DFT results

Formula & Symmetry & System & Theory & Remark & Result & experimental value \\
\hline
monoclinic S2SeSn2Te3Ti & Cm, no. 8 & - & r2SCAN+D3(BJ) & - & density of states within about 0.4 eV of the Fermi energy 0.306 states/eV per atom; mixing enthalpy with respect to C2/m TiSn2S2Se4 and C2/m TiSn2S2Te4 -3.081 meV atom⁻¹ & - \\
RbK2Bi & Fm-3m & - & vdW-DF3-opt1 & - & calculated widest gap in the density of states around EF 0.396 eV; calculated HOMO-LUMO gap 0.396 eV & - \\
orthorhombic Mo2Te8VW & Pmm2, no. 25 & phosphorus-on-tellurium substitution (P_Te) (site 3 of 4), 1 in 16 & r2SCAN+rVV10 & - & density of states within about 0.4 eV of the Fermi energy 0.320 states/eV per atom; spin polarisation near the Fermi level -2.45 %; net spin magnetisation per cell 1.025 Bohr magnetons; largest local spin magnetic moment μ_spin 0.954 Bohr magnetons & - \\
orthorhombic Au6MgPd & Fmmm, no. 69 & - & EAM (force field) & - & volume 17.0 A^3/atom & - \\
rhombohedral Al4CoRhRu2 & R3m, no. 160 & (11-20)-oriented surface, 6.2 Å film & PBEsol & - & density of states within about 0.2 eV of the Fermi energy 0.895 states/eV per atom & - \\
orthorhombic CoCu3Ni3 & Imm2, no. 44 & - & OFR2 & - & calculated band gap 0.00 eV & - \\
Nb6VPd & I4/mmm & (100) surface, 6.9 Å film & r2SCAN+SOC & - & density of states within about 0.2 eV of the Fermi energy 1.166 states/eV per atom & - \\
InGa2Te4 & I-42m & (101) surface, 16.3 Å film & vdW-DF3-opt1 & - & density of states within about 0.2 eV of the Fermi energy 0.422 states/eV per atom & - \\
Hf2TaS5Te & Cm & sheet, 2 layers & HSE06+D3(BJ) & - & calculated band gap 0.00 eV & - \\
tetragonal AsO8Sc2V & I-4m2, no. 119 & - & TASK & - & electron effective mass 1.85 m_e & - \\
KNbO3 & Pm & Al substituting for Nb, 1 in 8 & PBEsol & doubtful: the moment doesn't fit the electron count, so bands are partly filled on this k-mesh & net spin magnetisation per cell 1.842 Bohr magnetons; largest local spin magnetic moment μ_spin 0.399 Bohr magnetons & - \\
monoclinic CdISb & P21/m, no. 11 & - & SevenNet-l3i5+D3(BJ) (machine-learned potential) & doubtful: it relaxed to a cell whose proportions differ from the given one's by over 8% & bulk elastic modulus 16 GPa & - \\
hexagonal AuC2Nb4Zn & P-6m2, no. 187 & neutral niobium antisite on the gold site (Nb_Au), 32-atom cell & r2SCAN+rVV10+SOC & - & density of states within about 0.4 eV of the Fermi energy 0.531 states/eV per atom & - \\
orthorhombic AlIn5 & Fmmm, no. 69 & germanium-on-aluminum substitution (Ge_Al), 1 in 4 & r2SCAN & - & a-axis lattice constant 10.06 Å; lattice parameter b 10.07 Å; unit cell dimension c 12.15 Å & - \\
Sc6O5 & C2/m & N substituting for O (site 3 of 3), 1 in 15 & HSE06 & - & density of states within about 0.4 eV of the Fermi energy 0.364 states/eV per atom & - \\
tetragonal AgBa4Ca & P4/mmm, no. 123 & (110)-oriented surface, 8.7 Å film & WC & - & electron work function 0.86 eV & - \\
cubic AlIrV6 & Pm-3, no. 200 & neutral hydrogen at an interstitial site (H_i), 32-atom cell, from the pure elements & MS-PBEl & doubtful: it includes the strain energy of another functional's geometry & defect formation energy -0.07 eV & - \\
tetragonal PdSc2Zr & P4/mmm, no. 123 & (110)-oriented surface, 4.6 Å film & PBEsol+DMFT & - & highest long-lived on-site d-electron moment in the paramagnetic (PM) phase 0.000 Bohr magnetons; largest instantaneous d-shell magnetic moment 0.739 Bohr magnetons; quasiparticle mass enhancement 1.002 & - \\
B2 VRu & Pm-3m & (110) surface, 12.6 Å film & PBEsol & - & density of states within about 0.2 eV of the Fermi energy 1.326 states/eV per atom & - \\
hexagonal AuHf3Sb2Zr3 & P-62m, no. 189 & - & PET-OMat-S (machine-learned potential) & without LO-TO splitting & ω_max(Γ) 188 1/cm & - \\
MgCd3SSe3 & Pm & - & PBEsol & - & calculated widest gap in the density of states around EF 1.090 eV; calculated HOMO-LUMO gap 1.090 eV & - \\
tetragonal U2W & I4/mmm, no. 139 & (100)-oriented surface, 6.8 Å film & PBEsol+D3(BJ) & - & electron work function 3.62 eV & - \\
monoclinic S3TeW2 & C2/m, no. 12 & 2D sheet, 1 layer & HSE06+D3(BJ) & - & calculated band gap 2.08 eV & - \\
trigonal C2N3Nb3V2 & P3m1, no. 156 & neutral missing niobium atom (Va_Nb) (site 3 of 3), 40-atom cell & r2SCAN+SOC & - & density of states within about 0.4 eV of the Fermi energy 0.431 states/eV per atom & - \\
tetragonal Ir4PdSc5 & P4/mmm, no. 123 & (110)-oriented surface, 8.9 Å film & PBEsol & - & E_surf 1.94 J/m^2 & - \\
hexagonal Fr3IO & P63/mmc, no. 194 & (10-10)-oriented surface, 14.1 Å film & LDA (VWN) & - & calculated direct gap Eg,dir 1.276 eV & - \\
Sc3NiAl5 & P-62m & - & PBEsol & - & volume 17.3 A^3/atom & - \\
tetragonal AlTe4Zn2 & P-42m, no. 111 & manganese-on-zinc substitution (Mn_Zn), 1 in 8 & r2SCAN & - & density of states within about 0.4 eV of the Fermi energy 0.483 states/eV per atom; spin polarisation near the Fermi level 19.28 %; net spin magnetisation per cell 2.407 Bohr magnetons; largest local spin magnetic moment μ_spin 4.191 Bohr magnetons & - \\
tetragonal CoRu3Sc4 & I4/mmm, no. 139 & (100)-oriented surface, 4.4 Å film & HSE06 & - & calculated band gap 0.00 eV & - \\
bct Sn & I4/mmm, no. 139 & (001)-oriented surface, 21.9 Å film & r2SCAN & - & E_surf 0.28 J/m^2 & Sn (I41/amd): mean surface energy 0.685 J/m² (in Sn vapour, wire stretching) \\
monoclinic Br4FrNbO & C2, no. 5 & sulfur-on-oxygen substitution (S_O), 1 in 5 & HSE06 & doubtful: the cell isn't fully relaxed & calculated widest gap in the density of states around EF 2.869 eV; calculated HOMO-LUMO gap 2.869 eV & - \\
rhombohedral Bi2CaO6Sr & R3, no. 146 & - & r2SCAN & doubtful: this method may have relaxed the cell to another structure than the given one & electron effective mass 0.45 m_e & - \\